Computed values

[HSE06 hybrid DFT] ZnNiIrSr, (11-20) surface slab, approximately 8 Å thick, with Ru on the outermost Ir sites: theoretical band gap = 0.00 eV
[PBEsol+SOC] Ga6FeY2 [No. 225]: electronic DOS in a window of about ±0.4 eV centered on the Fermi energy = 0.462 states/eV per atom, highest spin magnetic moment among all atomic sites = 1.571 μ_B, max. abs. orbital moment on a single atom = 0.083 μ_B
[r2SCAN+SOC] (10-10) Sn2In3RhSc3 surface [No. 189], film 19.0 angstroms in thickness: vacuum work function = 3.90 eV
[r2SCAN meta-GGA] (100) MoCuO4-III surface, film 13.9 angstroms in thickness (remark: not the ground state): E_surf = 2.57 J/m^2
[TM] Ti2Ge [No. 140], Al atom occupying a Ge lattice site (Al_Ge), 1 out of 8: electronic DOS in a window of about ±0.4 eV centered on the Fermi energy = 0.711 states/eV per atom
[r2SCAN-L] Rb2TaSCl5 [I4mm], Sb substituting for S, 1 in 4 (remark: doubtful: it includes the strain energy of another functional's geometry): ΔE_sub = 3.69 eV
[r2SCAN meta-GGA] Al3GaHf2 [No. 166], neutral Al on the Hf site (Al_Hf), 24 atoms per supercell: electronic DOS in a window of about ±0.4 eV centered on the Fermi energy = 0.353 states/eV per atom
[HSE06 hybrid DFT] Ca2Pd2Al4SiGe [Amm2]: electronic DOS in a window of about ±0.4 eV centered on the Fermi energy = 0.193 states/eV per atom, Voigt–Reuss–Hill shear modulus = 54.56 GPa, Young's modulus E in the Hill approximation = 135.7 GPa, maximum zone-centre phonon frequency ω_max of the modelled cell = 377.5 cm^-1, energy of mixing ΔE_mix (reference states: CaPdAl2Ge and CaPdAl2Si, both in space group I4mm) = 0.447 meV atom⁻¹, ν_VRH = 0.243
[DFT (PBEsol)] MnV2GeN [No. 140]: net magnetization = 0.40 μB/atom
[HSE06 hybrid DFT] Ni5Al [Pmmn]: electronic DOS in a window of about ±0.4 eV centered on the Fermi energy = 0.392 states/eV per atom, near-E_F spin polarization = -32.63 %, highest spin magnetic moment among all atomic sites = 0.795 μ_B
[r2SCAN meta-GGA] ZnAg2Ca2 [No. 12]: lattice parameter along the a axis = 10.09 angstrom, lattice parameter b = 5.948 angstrom, lattice parameter c = 4.380 angstrom, mass per unit volume = 5.066 g/cm³, mean NN distance = 2.861 angstrom, mean separation ⟨d⟩ between silver and its 10 closest neighbors = 3.031 angstrom
[HSE06 hybrid DFT] Pt4Ti [No. 74]: theoretical band gap = 0.00 eV